Computed values

RPBE run on nickel monoaluminide (NiAl) (Pm-3m), platinum substitutional on nickel (remark: not checked against measurements) finished: formation energy relative to that of Pt's most stable site (extreme Ni-rich limit, where a native defect costs no energy) = 0.00 eV, formation energy relative to that of Pt's most stable site (extreme Al-rich limit, where a native defect costs no energy) = 0.00 eV, formation energy relative to that of Pt's most stable site (chemical potentials midway between their two extremes) = 0.00 eV